First-principles data

r²SCAN gives TiWMn2Fe2Si2 in I-42d a volume per atom of 12 Å^3/atom.